Simulation summary

In₃Al₂BN₆ (#157) by PBE (remark: doubtful: the cell and its end members may not have kept one structure) → energy of mixing from InAlN2 and InBN2 in the P3m1 structure -3.680 meV/atom
In₃AlB₂N₆ (#157) by PET-OMAD-S (machine-learned potential) (remark: doubtful: the cell and its end members may not have kept one structure) → energy of mixing from InAlN2 and InBN2 in the P3m1 structure -9.587 meV/atom